compound, symmetry, theory, remark, formation energy from the elements [eV atom⁻¹], experiment
VCl2, Fm-3m, PET-OMat-S (machine-learned potential), -, -0.9, VCl2 (P-3m1): formation enthalpy = -452 kJ/mol (298 K)
CNb2Zr, "P6_3/mmc, #194", PET-OMat-S (machine-learned potential), -, -0.3, -
CGe3, "P-4m2, #115", GGA-PBEsol, -, 0.5, -
MoN2Zr, "P4/nmm, #129", GGA-PBEsol, -, -1.1, -
Sr4Cl7F, P-43m, GGA-PBEsol, -, -2.7, -
C2SiTa, "R3m, #160", WC, doubtful: it includes the strain energy of another functional's geometry, 0.1, -
insoluble anhydrite (anhydrous calcium sulfate), -, MACE-MPA-0 (machine-learned potential), -, -2.4, formation enthalpy = -1432.7 kJ/mol (298 K)
Al3As2N, "I-4m2, #119", LDA, -, -0.6, -
HfPdSi, F-43m, PET-OMAD-S (machine-learned potential), -, -0.8, -
Al5CuMoW, "P4/mmm, #123", GGA-PBE, -, -0.2, -
alpha-germanium(II) telluride, "R3m, #160", SCAN, -, 0.0, formation enthalpy = -7.8 kcal/mol (298 K)
C2MoTiW, "R3m, #160", r²SCAN, -, -0.3, -
C3MoNbTa, "I4mm, #107", MACE-MPA-0 (machine-learned potential), -, -0.4, -
AlBNAs, R3m, LDA, doubtful: it includes the strain energy of another functional's geometry, -0.7, -
AgAuI2, I4/mcm, r²SCAN, -, 0.1, -
N4NbZr3, "P4/mmm, #123", GGA-PBE, doubtful: it includes the strain energy of another functional's geometry, -1.6, -